Calculated properties

crystal & space group & case & method & remark & result \\
\hline
Hf & P6$_3$/mmc & N–vacancy complex, equilibrated vacancies, P_N$_2$ = 1 bar, provided no compound phase forms & PBEsol on rescaled r²SCAN geometries & not checked against measurements; a site further from the vacancy may bind it more; beyond the dilute limit, so only a formal value & base-10 logarithm of the solid solubility of nitrogen at 100 °C in atoms per matrix atom 13.2; base-10 logarithm of the solid solubility of nitrogen at 400 °C in atoms per matrix atom 5.7; base-10 logarithm of the solid solubility of nitrogen at 800 °C in atoms per matrix atom 2.3 \\
Pt & Fm$\bar{3}$m & N–vacancy complex, equilibrium vacancies, 1 bar NH$_3$ + 1 bar H$_2$, compound formation excluded & PBEsol on rescaled r²SCAN geometries & not checked against measurements; run without spin, though r2SCAN would give the crystal moments; a site further from the vacancy may bind it more & base-10 logarithm of the solid solubility of nitrogen at 100 °C in atoms per matrix atom -46.7; base-10 logarithm of the solid solubility of nitrogen at 400 °C in atoms per matrix atom -24.8; base-10 logarithm of the solid solubility of nitrogen at 800 °C in atoms per matrix atom -14.5 \\
AlTi & P4/mmm & point defect N$_{\mathrm{i}}$, in equilibrium with N$_2$ at 1 bar, compound phases excluded & r²SCAN+rVV10 on rescaled r²SCAN geometries & not checked against measurements; run without spin, though r2SCAN would give the crystal moments; beyond the dilute limit, so only a formal value & base-10 logarithm of the solid solubility of nitrogen at 100 °C in atoms per matrix atom 28.1; base-10 logarithm of the solid solubility of nitrogen at 400 °C in atoms per matrix atom 13.4; base-10 logarithm of the solid solubility of nitrogen at 800 °C in atoms per matrix atom 6.7 \\
Ir & Fm$\bar{3}$m & N–vacancy complex, equilibrated vacancies, P_N$_2$ = 1 bar, provided no compound phase forms & RPBE on rescaled r²SCAN geometries & not checked against measurements & base-10 logarithm of the solid solubility of nitrogen at 100 °C in atoms per matrix atom -55.6; base-10 logarithm of the solid solubility of nitrogen at 400 °C in atoms per matrix atom -32.4; base-10 logarithm of the solid solubility of nitrogen at 800 °C in atoms per matrix atom -21.6 \\
V & Im$\bar{3}$m & point defect N$_{\mathrm{i}}$, P_NH$_3$ = P_H$_2$ = 1 bar, solid solution only, compounds not considered & PBEsol on rescaled r²SCAN geometries & the same calculation in r2SCAN missed its lab check on heats of solution; run without spin, though r2SCAN would give the crystal moments; beyond the dilute limit, so only a formal value & base-10 logarithm of the solid solubility of nitrogen at 100 °C in atoms per matrix atom 32.9; base-10 logarithm of the solid solubility of nitrogen at 400 °C in atoms per matrix atom 18.9; base-10 logarithm of the solid solubility of nitrogen at 800 °C in atoms per matrix atom 12.7 \\
Zr & P63/mmc & N trapped at a vacancy, vacancies in equilibrium, under 1 bar each of NH3 and H2, if no compound forms & RPBE on rescaled r²SCAN geometries & not checked against measurements; a site further from the vacancy may bind it more; beyond the dilute limit, so only a formal value & base-10 logarithm of the solid solubility of nitrogen at 100 °C in atoms per matrix atom 6.9; base-10 logarithm of the solid solubility of nitrogen at 400 °C in atoms per matrix atom 4.8; base-10 logarithm of the solid solubility of nitrogen at 800 °C in atoms per matrix atom 4.0 \\
Nb & Im$\bar{3}$m & N–vacancy complex, equilibrated vacancies, P_N$_2$ = 1 bar, provided no compound phase forms & PBEsol on rescaled r²SCAN geometries & not checked against measurements; beyond the dilute limit, so only a formal value & base-10 logarithm of the solid solubility of nitrogen at 100 °C in atoms per matrix atom -1.0; base-10 logarithm of the solid solubility of nitrogen at 400 °C in atoms per matrix atom -1.9 \\
Ru2Al3 & I4/mmm & interstitial N, under 1 bar each of NH3 and H2, if no compound forms & RPBE on rescaled r²SCAN geometries & not checked against measurements & base-10 logarithm of the solid solubility of nitrogen at 100 °C in atoms per matrix atom -18.4; base-10 logarithm of the solid solubility of nitrogen at 400 °C in atoms per matrix atom -9.9; base-10 logarithm of the solid solubility of nitrogen at 800 °C in atoms per matrix atom -5.7 \\
Fe & Im$\bar{3}$m & N–vacancy complex, FM, equilibrium vacancies, p(NH$_3$) = p(H$_2$) = 1 bar, compound formation neglected & RPBE & not checked against measurements & base-10 logarithm of the solid solubility of nitrogen at 100 °C in atoms per matrix atom -26.6; base-10 logarithm of the solid solubility of nitrogen at 400 °C in atoms per matrix atom -13.8; base-10 logarithm of the solid solubility of nitrogen at 800 °C in atoms per matrix atom -7.7 \\